Q: What does DFT-PBEsol give for Pt3Ni3GeSi5 in Pm (+1.2% shear strain between [010] and [001])?
A: The energy relative to the unstrained structure is 0.592 meV atom⁻¹ and the shear stress τ is 1.226 GPa.

Task: estimate the MACE-MPA-0 (machine-learned potential) result for Li2TaNbO6 in R3 (+1.5% biaxial strain in the (10-10) plane).
Answer: energy relative to the unstrained structure 2.142 meV atom⁻¹ and avg. in-plane stress (+ = tension) 1.857 GPa

Task: estimate the CHGNet 0.3.0 (machine-learned potential) result for ScBN2 in Cm (-1% biaxial strain in the (001) plane).
Answer: energy relative to the unstrained structure 1.984 meV atom⁻¹ and avg. in-plane stress (+ = tension) -3.293 GPa

Task: estimate the MACE-MPA-0 (machine-learned potential) result for FeMnPtNi in Pmmm (+1% biaxial strain in the (001) plane).
Answer: energy relative to the unstrained structure 1.362 meV atom⁻¹ and avg. in-plane stress (+ = tension) 1.670 GPa

Q: What does PET-OMAD-S (machine-learned potential) give for TeSe3 in P4/mmm (-0.8% uniaxial strain along [001])?
A: The energy relative to the unstrained structure is 0.618 meV atom⁻¹ and the uniaxial stress (+ tensile, − compressive) is -0.992 GPa.

Q: What does PET-MAD-S 1.6 (machine-learned potential) give for CoNiSi4 in R-3m (-2.4% uniaxial strain along [0001], other dimensions held)?
A: The energy relative to the unstrained structure is 7.304 meV atom⁻¹ and the uniaxial stress (+ tensile, − compressive) is -7.952 GPa.

Task: estimate the MACE-MPA-0 (machine-learned potential) result for BaSrTi2O6 (BST50) in P4/mmm (-1% uniaxial strain along [110]).
Answer: energy relative to the unstrained structure 0.947 meV atom⁻¹ and uniaxial stress (+ tensile, − compressive) -2.420 GPa

Q: What does SevenNet-l3i5 (machine-learned potential) give for ZrTi5N6 in C2/m (+2% biaxial strain in the (001) plane, other dimensions held)?
A: The energy relative to the unstrained structure is 16.07 meV atom⁻¹ and the avg. in-plane stress (+ = tension) is 12.27 GPa.

Q: What does PET-OMat-S+D3(BJ) (machine-learned potential) give for antifluorite sodium oxide (-1.2% uniaxial strain along [111])?
A: The energy relative to the unstrained structure is 0.425 meV atom⁻¹ and the uniaxial stress (+ tensile, − compressive) is -0.835 GPa.

Task: estimate the PET-OMat-S (machine-learned potential) result for stannite copper cobalt tin selenide (+1.2% biaxial strain in the (110) plane).
Answer: energy relative to the unstrained structure 2.046 meV atom⁻¹ and avg. in-plane stress (+ = tension) 1.158 GPa

Q: What does DFT-PBE give for rhombohedral aluminum carbide in R-3m (+3% biaxial strain in the (11-20) plane)?
A: The energy relative to the unstrained structure is 21.76 meV atom⁻¹ and the avg. in-plane stress (+ = tension) is 9.602 GPa.

Q: What does PET-MAD-S 1.6 (machine-learned potential) give for Ba2ZrTiO6 in P4/mmm (+2% biaxial strain in the (100) plane)?
A: The energy relative to the unstrained structure is 11.09 meV atom⁻¹ and the avg. in-plane stress (+ = tension) is 6.228 GPa.

Task: estimate the MACE-MPA-0 (machine-learned potential) result for SiO2 (silica) in Ima2 (+0.75% biaxial strain in the (100) plane).
Answer: energy relative to the unstrained structure 0.184 meV atom⁻¹ and avg. in-plane stress (+ = tension) 0.212 GPa

Task: estimate the MACE-MPA-0+D3(BJ) (machine-learned potential) result for Al2TaNbO8 in Cm (+0.75% biaxial strain in the (001) plane).
Answer: energy relative to the unstrained structure 1.427 meV atom⁻¹ and avg. in-plane stress (+ = tension) 2.488 GPa

Q: What does DFT-PBEsol give for an ultrathin sheet of C (carbon) (+4.8% uniaxial strain in its plane, at right angles to a shortest lattice vector, other dimensions held)?
A: The energy relative to the unstrained structure is 61.48 meV atom⁻¹ and the uniaxial membrane stress (negative in compression) is 15.04 N/m.

Q: What does SevenNet-l3i5 (machine-learned potential) give for K2CoI4 in P21/m (+0.8% biaxial strain in the (001) plane)?
A: The energy relative to the unstrained structure is 0.184 meV atom⁻¹ and the avg. in-plane stress (+ = tension) is 0.085 GPa.

Task: estimate the PET-OMAD-S (machine-learned potential) result for SrBiO2I in Cmcm (-1.5% uniaxial strain along [100]).
Answer: energy relative to the unstrained structure 1.320 meV atom⁻¹ and uniaxial stress (+ tensile, − compressive) -1.264 GPa

Task: estimate the r2SCAN+rVV10 result for demicheleite-(I) (bismuth sulfoiodide) (-4.5% uniaxial strain along [100], other dimensions held).
Answer: energy relative to the unstrained structure 8.653 meV atom⁻¹ and uniaxial stress (+ tensile, − compressive) -2.067 GPa

Q: What does DFT-PBEsol give for PtHgIn in P3m1 (-2.4% biaxial strain in the (0001) plane) (remark: doubtful)?
A: The energy relative to the unstrained structure is 9.880 meV atom⁻¹.

Q: What does PET-OMAD-S+D3(BJ) (machine-learned potential) give for Ga2AlAs3 in Imm2 (+2% biaxial strain in the (001) plane, other dimensions held)?
A: The energy relative to the unstrained structure is 8.225 meV atom⁻¹ and the avg. in-plane stress (+ = tension) is 2.856 GPa.

Q: What does SevenNet-l3i5+D3(BJ) (machine-learned potential) give for Mo4SSe6Te in Pm (+3% uniaxial strain along [010])?
A: The energy relative to the unstrained structure is 5.388 meV atom⁻¹ and the uniaxial stress (+ tensile, − compressive) is 2.781 GPa.

Q: What does rigid-ion Morse (force field) give for rutile germanium dioxide in P42/mnm (+0.75% biaxial strain in the (001) plane)?
A: The energy relative to the unstrained structure is 1.596 meV atom⁻¹ and the avg. in-plane stress (+ = tension) is 3.573 GPa.

Task: estimate the PET-MAD-S 1.6 (machine-learned potential) result for Mg4Se3Te in Cm (-1.5% biaxial strain in the (001) plane).
Answer: energy relative to the unstrained structure 2.468 meV atom⁻¹ and avg. in-plane stress (+ = tension) -0.956 GPa

Task: estimate the GFN1-xTB (tight binding) result for WMo3S8 in Imm2 (-1.5% biaxial strain in the (010) plane) (remark: doubtful: it relaxed to a cell whose proportions differ from the given one's by over 8%).
Answer: energy relative to the unstrained structure 5.075 meV atom⁻¹ and avg. in-plane stress (+ = tension) -3.161 GPa

Q: What does r2SCAN+D3(BJ)+SOC give for rock-salt magnesium telluride (+2% uniaxial strain along [111], other dimensions held)?
A: The energy relative to the unstrained structure is 3.098 meV atom⁻¹ and the uniaxial stress (+ tensile, − compressive) is 1.906 GPa.

Task: estimate the DFT (LDA) result for Sn2GeSi in P3m1 (+1.5% biaxial strain in the (0001) plane).
Answer: energy relative to the unstrained structure 5.364 meV atom⁻¹ and avg. in-plane stress (+ = tension) 2.064 GPa

Q: What does DFT-PBEsol give for rock-salt TaC in Fm-3m (-2.4% biaxial strain in the (001) plane) (remark: doubtful)?
A: The energy relative to the unstrained structure is 36.43 meV atom⁻¹.

Task: estimate the PET-OMAD-S+D3(BJ) (machine-learned potential) result for an ultrathin sheet of PdPtSe2S2 (+2.25% uniaxial strain along a shortest lattice vector).
Answer: energy relative to the unstrained structure 4.615 meV atom⁻¹ and uniaxial membrane stress (negative in compression) 1.278 N/m

Task: estimate the CHGNet 0.3.0 (machine-learned potential) result for Be12Pt in I4/mmm (+0.75% uniaxial strain along [001]).
Answer: energy relative to the unstrained structure 0.182 meV atom⁻¹ and uniaxial stress (+ tensile, − compressive) 0.991 GPa

Q: What does PET-OMat-S (machine-learned potential) give for HfMoN2 in P-3m1 (-1.6% biaxial strain in the (10-10) plane)?
A: The energy relative to the unstrained structure is 10.10 meV atom⁻¹ and the avg. in-plane stress (+ = tension) is -9.258 GPa.

Task: estimate the PET-OMat-S (machine-learned potential) result for TiNbAlC in P-3m1 (+1.2% uniaxial strain along [1-100]).
Answer: energy relative to the unstrained structure 1.632 meV atom⁻¹ and uniaxial stress (+ tensile, − compressive) 2.998 GPa

Q: What does Stillinger-Weber (force field) give for CdZnSSe in P3m1 (-0.75% biaxial strain in the (0001) plane)?
A: The energy relative to the unstrained structure is 1.108 meV atom⁻¹ and the avg. in-plane stress (+ = tension) is -1.014 GPa.